compound & space group & theory & states at the Fermi level [per eV per atom] \\
\hline
orthorhombic Ni3Pt & Imm2 & r2SCAN & 1.00 \\
tetragonal Ag3Ba2GaZn4 & P-4m2 & r2SCAN & 0.48 \\
orthorhombic Al2CoFe & Pmma & r2SCAN & 0.47 \\
cubic AgCaMgZn & F-43m & r2SCAN & 0.50 \\
tetragonal N2PbTh2 & I4/mmm & r2SCAN & 0.32 \\
Ba4GeSeBr2 & P2/m & r2SCAN+rVV10 & 0.097 \\
Ag3SnI2F6 & C2/m & r2SCAN & 0.44 \\
Ta3MoS6 & P6322 & r2SCAN & 0.099 \\
tetragonal Ag3Ba2Ga5 & P-4m2 & r2SCAN & 0.41 \\
FePSe & Pmn21 & r2SCAN & 0.10 \\
tetragonal Ga12Mg3Pd & P4/mmm & r2SCAN & 0.38 \\
monoclinic AsFeSb & P21/c & r2SCAN & 0.16 \\
Cs3U3SnS8 & R-3m & r2SCAN+rVV10 & 0.27 \\
orthorhombic MnNbNiPt & Pmmm & r2SCAN & 0.30 \\
monoclinic O6Sc3Zr & P21/m & r2SCAN & 0.061 \\
monoclinic AuPtZn & P2/m & r2SCAN & 0.22 \\
monoclinic Ag3Au6Zn & P21/m & r2SCAN & 0.28 \\
tetragonal Mo3V5 & P4/mmm & r2SCAN & 1.05 \\
orthorhombic Ba5Bi2Rh & Pbam & r2SCAN+rVV10 & 0.20 \\
monoclinic Ca2In3Ir2Mg & Cm & r2SCAN & 0.46 \\
orthorhombic BNbOs & Pbam & r2SCAN & 0.33 \\
MnPd6Au3 & Pbam & r2SCAN & 0.54 \\
monoclinic Ir4Nb3V & P2/m & r2SCAN & 0.71 \\
tetragonal In6Rh4Y & I-42m & r2SCAN & 0.54 \\